Calculated properties

* methylated a-SiO<sub>2</sub> (SiOCH model) with 2.8 Si-CH<sub>3</sub> and 1.4 OH per nm², reaction O-H* + Ru(PhEt)(Et-chd) → O-Ru(Et-chd)(PhEt·H)* (Ru(PhEt)(Et-chd) = (1-ethyl-1,4-cyclohexadiene)(ethylbenzene)ruthenium), 1.45 nm² cell, gas at 10 Pa: transition-state theory on ωB97M-V//r2SCAN+rVV10 (remark: r2SCAN+rVV10 missed its lab check on sticking probabilities; a lower path may exist; one patch of a glass that a learned potential made; the product can fall back, so it assumes a further step that takes 1 s; the slab may have a lower form; with estimated vibrations) base-10 logarithm of the per-site net rate in s⁻¹ at 150 °C, assuming no competing reactions -12.1, base-10 logarithm of the per-site net rate in s⁻¹ at 250 °C, assuming no competing reactions -12.8, base-10 logarithm of the per-site net rate in s⁻¹ at 350 °C, assuming no competing reactions -13.3, base-10 logarithm of the per-site net rate in s⁻¹ at 450 °C, assuming no competing reactions -13.7
* a-Si<sub>3</sub>N<sub>4</sub> with 4.3 NH<sub>2</sub>/nm² and 4.3 NH/nm², reaction imidazole → N2C3H3* + H* (by N-H scission, opening one of the surface's Si-N bonds), 1.16 nm² cell, gas at 10 Pa: transition-state theory on rev-vdW-DF2//r2SCAN+rVV10 (remark: this method missed its lab check on sticking probabilities; its edge-sharing tetrahedra may be unusually reactive; one patch of a glass that a learned potential made; the product can fall back, so it assumes a further step that takes 1 s; the slab has a lower form) base-10 logarithm of the per-site net rate in s⁻¹ at 150 °C, assuming no competing reactions -6.2, base-10 logarithm of the per-site net rate in s⁻¹ at 250 °C, assuming no competing reactions -7.5, base-10 logarithm of the per-site net rate in s⁻¹ at 350 °C, assuming no competing reactions -8.3, base-10 logarithm of the per-site net rate in s⁻¹ at 450 °C, assuming no competing reactions -8.9